{"formula": "VMo4GeSi2", "sg": "No. 140", "case": "(101) surface, t_film = 6.5 Å", "xc": "HSE06", "remark": "doubtful: it includes the strain energy of another functional's geometry", "surface formation energy [J m-2]": 2.35}
{"formula": "pyrite-type GeN2", "sg": "Pa-3", "case": "(001) surface, 9.4 Å film", "xc": "HSE06", "E_vac − E_VBM [eV]": 5.51}
{"formula": "Cu2NiAu3Ag3In6", "sg": "R3", "xc": "r2SCAN", "mixing enthalpy with respect to P3m1 NiAuAgIn2 and P3m1 CuAuAgIn2 [meV/atom]": -2.926}
{"formula": "ZrTiSn", "sg": "No. 139", "case": "(100) surface, t_film = 5.9 Å", "xc": "HISS", "remark": "doubtful", "magnetic moment per atom [μB per atom]": 0.60}
{"formula": "GeAs2Te4", "sg": "R-3m", "case": "sheet, 2 layers", "xc": "HISS", "electron band mass [m₀]": 0.06}
{"formula": "Co", "sg": "P6/mmm", "case": "(0001) surface, 6.4 Å film", "xc": "r2SCAN", "surface formation energy [J m-2]": 2.75, "measured": "Co (Fm-3m): mean surface energy 1.95 J/m² (solid-vapour, near melting point)"}
{"formula": "Fr2HCl", "sg": "No. 166", "xc": "r2SCAN", "remark": "doubtful", "hole conductivity effective mass (directional harmonic mean) [m₀]": 3.335}
{"formula": "MgSnO2", "sg": "No. 25", "case": "antimony-on-tin substitution (SbSn) (site 1 of 2), on 1 of 6 sublattice sites", "xc": "HSE06", "calculated largest E_g near the Fermi energy [eV]": 1.387, "calculated electronic gap between occupied and empty levels [eV]": 0.000}
{"formula": "FeCo4", "sg": "No. 164", "xc": "PBEsol", "N(E) within ~0.4 eV of E_F [states/eV per atom]": 1.224, "spin polarization around the Fermi energy [%]": -26.30, "maximum local spin moment [Bohr magnetons]": 2.196}
{"formula": "Cd2Sn4Zn2O7N", "sg": "No. 1", "case": "close dopant pair", "xc": "optPBE-vdW", "calculated largest E_g near the Fermi energy [eV]": 0.794, "calculated electronic gap between occupied and empty levels [eV]": 0.794}
{"formula": "TaIr", "sg": "No. 51", "case": "(100) surface, t_film = 13.7 Å", "xc": "HSE06", "remark": "doubtful: it includes the strain energy of another functional's geometry", "surface formation energy [J m-2]": 2.37}
{"formula": "PuGe3", "sg": "No. 221", "case": "(111) surface, t_film = 7.2 Å", "xc": "PBEsol", "remark": "not the ground state", "workfunction [eV]": 4.02}
{"formula": "Pt7Cu2", "sg": "No. 162", "case": "neutral vacant copper site (VCu), 27-site supercell, μ_Pt at the Pt-rich limit", "xc": "PBEsol", "ΔE_f [eV]": 1.04}
{"formula": "TiSiC2", "sg": "No. 156", "case": "(11-20) surface, t_film = 8.1 Å", "xc": "PBEsol", "calculated minimum direct band gap [eV]": 1.054}
{"formula": "RhZnSn", "sg": "No. 216", "case": "aluminum-on-zinc substitution (AlZn), on 1 of 8 sublattice sites", "xc": "HSE12s", "N(E) within ~0.4 eV of E_F [states/eV per atom]": 0.379}
{"formula": "Ti2Sn3S6Se4", "sg": "No. 2", "case": "chlorine-on-sulfur substitution (ClS) (next to 1 Ti), on 1 of 12 sublattice sites", "xc": "HSE06+D3(BJ)", "N(E) within ~0.4 eV of E_F [states/eV per atom]": 0.080}